First-principles data

| crystal | case | theory | remark | E_a relative to separately adsorbed reactants [eV] |
|---|---|---|---|---|
| reaction IrF₆* + H* → IrF₅* + HF* on Ir(211) precovered with 5.5 H per nm² | 1.09 nm² surface supercell | rev-vdW-DF2 | this method missed its lab check on clean surfaces' barriers; only an estimate, as no saddle converged | 0.80 |